First-principles data

AgCuCdSiSe4 (space group I-4), temperature: 300; PBEsol; maximum directional κ_lat at T = 300 K from the phonon BTE with PBEsol force constants: 1.38 W/mK; PBEsol-BTE mean phonon thermal conductivity at 300 K neglecting phonon-isotope scattering: 1.32 W/mK; proportion of heat-carrying phonon scattering caused by 4-phonon interactions at 300 K (Peierls-Boltzmann equation, DFT-PBEsol): 25.3 %; thermal-conductivity-weighted median phonon mean free path Λ_50 at 300 K (Boltzmann transport, PBEsol): 45.6 nm; phonon thermal conductivity in the a direction at 300 K from the BTE with PBEsol force constants: 1.38 W/mK; κ_L along b at 300 K (BTE, PBEsol): 1.38 W/mK